First-principles data

formula	symmetry	theory	MFP below which phonons contribute 50% of κ_lat at 300 K (r²SCAN, BTE) [nm]	relative weight of four-phonon processes in the scattering of heat-conducting phonons at 300 K (r2SCAN Boltzmann transport) [%]
ZnCoS2	Pmc2_1	r²SCAN+rVV10	320.9	18.8
RbSn3Sb3	P3m1	r²SCAN+rVV10	10.1	15.8
VSe	P6_3/mmc	r2SCAN	24.0	10.0
CeCuS2	P2_1/c	r2SCAN	20.3	26.4
KNaSnSi3As6	P-1	r2SCAN	4.2	20.1
Au2SbAsTe2	P1	r²SCAN+rVV10	37.6	13.0